DFT results

[HSE06 hybrid DFT] N on O's site in amorphous InGaZnO4, at an O site originally bonded to Ga at 1.82 Å, Zn at 2.01 Å, In at 2.11 Å (remark: a learned potential made the glass; not checked against measurements, and a related check on crystals missed; the RPA puts such levels lower in energy; one site in one model): charge-state transition level (+/-) under the CBM = 0.96 eV
[transition-state theory on HSE06-D3(BJ)//r2SCAN+rVV10] non-crystalline SiO₂ with 4.1 surface OH groups per square nanometer, reaction OH* + BuSH → SBu* + H2O (BuSH = butanethiol), surface cell area 1.45 nm², p = 10 Pa (remark: r2SCAN+rVV10 missed its lab check on sticking probabilities; one patch of a glass that a learned potential made; the slab has a lower form): Arrhenius activation energy for reaction from the adsorbed state (250 °C) = 1.56 eV, log10(k/s⁻¹) from the adsorbed state at 250 °C = -3.1, log10 of the backward rate constant (s⁻¹) at 250 °C = 9.5, log10 of the reaction probability at 250 °C = -11.7